Computed values

[r2SCAN] AcAg3F8 in Cm: nearest neighbours (Ag–F) = 2.04 Å, nearest neighbours (Ac–F) = 2.44 Å
[r2SCAN+rVV10] La3Y2ScTe6 in C2/m: colour CIELAB (L*) = 52, colour CIELAB (a*) = 18, colour CIELAB (b*) = 14, colour CIELAB (C*) = 23
[r2SCAN] MgAl in P4/mmm: resistivity times mean free path along worst axis = 8.28 ×10⁻¹⁶ Ω m²
[r2SCAN+rVV10] AgTe₂S in Cm: nearest neighbours (Te–S) = 2.42 Å, nearest neighbours (Ag–S) = 2.53 Å, nearest neighbours (Ag–Te) = 2.79 Å
[r2SCAN with spin–orbit coupling] CsRuAgH₆ in Cm: valence spin splitting = 4 meV, conduction spin splitting = 8 meV
[r2SCAN] Zr₈Pd₃Au in P4/mmm: unscreened plasma energy of free electrons = 3.84 eV, least unscreened plasma energy over polarisations = 2.97 eV, lowest plasmon = 12.74 eV, plasmonic quality −ε1/ε2 at 633 nm = 0.22, sunlight absorbed by an opaque piece = 39 %, daylight through a 10 nm film = 18 %
[r2SCAN] SrAg₃Ga₃ in R3̄m: mean Bader charge (Sr) = 1.40 e, mean Bader charge (Ag) = -0.36 e, mean Bader charge (Ga) = -0.11 e
[r2SCAN+rVV10] BaSrIrGe in R3m: plasma frequency = 3.44 eV, rms Fermi velocity = 4.35 ×10⁵ m/s, resistivity times mean free path = 19.1 ×10⁻¹⁶ Ω m², lowest plasma frequency = 1.27 eV, highest plasma frequency = 4.12 eV, resistivity times mean free path along best axis = 13.6 ×10⁻¹⁶ Ω m²